First-principles data

- antimony(III) phosphate (space group P2$_{1}$/m, #11), Sn incorporated on the Sb sublattice (Sn$_\text{Sb}$), at the chemical potential limit most favorable to the defect: r²SCAN+rVV10 with HSE06 band edges formation energy (E$_{F}$ = E$_{g}$/2) 0.54 eV
- C$_{9}$H$_{7}$FO$_{2}$S (space group P$\bar{1}$, #2): r²SCAN+rVV10 mean net atomic charge of C from Bader analysis 0.01 e, mean net atomic charge of H from Bader analysis 0.11 e
- C$_{20}$H$_{22}$Br$_{2}$I$_{2}$N$_{8}$O$_{4}$S$_{2}$ (space group P$\bar{1}$, #2): r²SCAN+rVV10 shifted to the HSE06 gap direct-transition absorption onset at α = 10 × 10⁴ cm⁻¹ 3.54 eV
- terbium copper antimonide (Tb$_{3}$Cu$_{3}$Sb$_{4}$) (space group I$\bar{4}$3d, #220), O incorporated on the Sb sublattice (O$_\text{Sb}$): HSE (remark: 4f levels left out) (0/+1) CTL above the VBM 0.22 eV, donor ionization energy (0/+1) 0.36 eV